Calculated properties

gaseous SiH3(nBu) (name: butylsilane) was studied in binary-encounter-Bethe (BEB) theory on Hartree-Fock orbitals with an ωB97M-V threshold (remark: not checked against measurements), where its total electron-impact ionization cross section at the peak equals 14.9 Å² and its electron energy at the ionization cross section maximum equals 71 eV. Within binary-encounter-Bethe (BEB) theory on Hartree-Fock orbitals with an ωB97M-V threshold, gaseous VCl3(NHMe) (name: trichloro(methylamido)vanadium) (remark: not checked against measurements; its ionization threshold is unsure; Hartree-Fock's electronic state may differ from DFT's) is found to have a total electron-impact ionization cross section at the peak of 16.8 Å² and an electron energy at the ionization cross section maximum of 75 eV. gaseous Zr(CH2Ph)Cl3 (name: (benzyl)trichlorozirconium) was studied in binary-encounter-Bethe (BEB) theory on Hartree-Fock orbitals with an ωB97M-V threshold (remark: not checked against measurements; Hartree-Fock's electronic state may differ from DFT's), where its total electron-impact ionization cross section at the peak equals 27.1 Å² and its electron energy at the ionization cross section maximum equals 74 eV. gaseous MoO2FCl (name: chlorofluorodioxomolybdenum) was studied in binary-encounter-Bethe (BEB) theory on Hartree-Fock orbitals with an ωB97M-V threshold (remark: not checked against measurements; Hartree-Fock's electronic state may differ from DFT's), where its total electron-impact ionization cross section at the peak equals 9.32 Å² and its electron energy at the ionization cross section maximum equals 97 eV. gaseous GeH2(NMe2) (name: (dimethylamido)dihydridogermanium) was studied in binary-encounter-Bethe (BEB) theory on Hartree-Fock orbitals with an ωB97M-V threshold (remark: not checked against measurements), where its total electron-impact ionization cross section at the peak equals 12.0 Å² and its electron energy at the ionization cross section maximum equals 69 eV. Within binary-encounter-Bethe (BEB) theory on Hartree-Fock orbitals with an ωB97M-V threshold, gaseous CF3I (name: trifluoroiodomethane) (remark: not checked against measurements) is found to have a total electron-impact ionization cross section at the peak of 8.66 Å² and an electron energy at the ionization cross section maximum of 84 eV. gaseous Ni(acac)2 (name: bis(acetylacetonato)nickel) was studied in binary-encounter-Bethe (BEB) theory on Hartree-Fock orbitals with an ωB97M-V threshold (remark: not checked against measurements; its ionization threshold is unsure; Hartree-Fock's electronic state may differ from DFT's; a ground state's spin is unsure; spin-contaminated), where its total electron-impact ionization cross section at the peak equals 29.1 Å² and its electron energy at the ionization cross section maximum equals 89 eV. Within binary-encounter-Bethe (BEB) theory on Hartree-Fock orbitals with an ωB97M-V threshold, gaseous Al(vinyl)3 (name: trivinylaluminium) (remark: not checked against measurements) is found to have a total electron-impact ionization cross section at the peak of 17.5 Å² and an electron energy at the ionization cross section maximum of 69 eV. Within binary-encounter-Bethe (BEB) theory on Hartree-Fock orbitals with an ωB97M-V threshold, gaseous SiH2(NEt2)2 (name: bis(diethylamino)silane (BDEAS)) (remark: not checked against measurements) is found to have a total electron-impact ionization cross section at the peak of 29.1 Å² and an electron energy at the ionization cross section maximum of 75 eV. Within binary-encounter-Bethe (BEB) theory on Hartree-Fock orbitals with an ωB97M-V threshold, gaseous Zr(O)H2 (name: dihydridooxozirconium) (remark: not checked against measurements; Hartree-Fock's electronic state may differ from DFT's) is found to have a total electron-impact ionization cross section at the peak of 6.97 Å² and an electron energy at the ionization cross section maximum of 72 eV. gaseous Zn(OAc)2 (name: bis(acetato)zinc) was studied in binary-encounter-Bethe (BEB) theory on Hartree-Fock orbitals with an ωB97M-V threshold (remark: not checked against measurements), where its total electron-impact ionization cross section at the peak equals 16.4 Å² and its electron energy at the ionization cross section maximum equals 94 eV. gaseous WOCl4(AsH3) (name: (arsine)tetrachlorooxotungsten) was studied in binary-encounter-Bethe (BEB) theory on Hartree-Fock orbitals with an ωB97M-V threshold (remark: not checked against measurements; Hartree-Fock's electronic state may differ from DFT's), where its total electron-impact ionization cross section at the peak equals 21.1 Å² and its electron energy at the ionization cross section maximum equals 74 eV. Within binary-encounter-Bethe (BEB) theory on Hartree-Fock orbitals with an ωB97M-V threshold, gaseous TiCpBr3 (name: tribromo(cyclopentadienyl)titanium) (remark: not checked against measurements; Hartree-Fock's electronic state may differ from DFT's) is found to have a total electron-impact ionization cross section at the peak of 24.7 Å² and an electron energy at the ionization cross section maximum of 69 eV. gaseous BCl2(NH3) (name: amminedichloroboron) was studied in binary-encounter-Bethe (BEB) theory on Hartree-Fock orbitals with an ωB97M-V threshold (remark: not checked against measurements), where its total electron-impact ionization cross section at the peak equals 11.8 Å² and its electron energy at the ionization cross section maximum equals 68 eV. Within binary-encounter-Bethe (BEB) theory on Hartree-Fock orbitals with an ωB97M-V threshold, gaseous SnCl4(OH2) (name: aquatetrachlorotin) (remark: not checked against measurements) is found to have a total electron-impact ionization cross section at the peak of 17.3 Å² and an electron energy at the ionization cross section maximum of 72 eV. Within binary-encounter-Bethe (BEB) theory on Hartree-Fock orbitals with an ωB97M-V threshold, gaseous InH3(C2H4) (name: (ethylene)trihydridoindium) (remark: not checked against measurements) is found to have a total electron-impact ionization cross section at the peak of 10.5 Å² and an electron energy at the ionization cross section maximum of 71 eV.